Simulation summary

wurtzite ZnO, defect pair of a N atom occupying an O lattice site and a Ga atom occupying a Zn lattice site, charge 0, Cs symmetry by RPBE at r²SCAN's lattice => N–Ga bond length at the defect 1.846 Å